crystal & case & method & remark & ¹⁷O quadrupolar coupling constant C_Q [MHz] & η (EFG) \\
\hline
low-density non-crystalline InGaZnO$_{4}$ (mass density 5.24 g/cm³) & O atom (bonded to 3 In and 1 Zn at 2.04 to 2.24 Å), defect-free, quenched sample 6 & r2SCAN meta-GGA & such values missed their lab check; a learned potential made the glass & 2.04 & 0.84 \\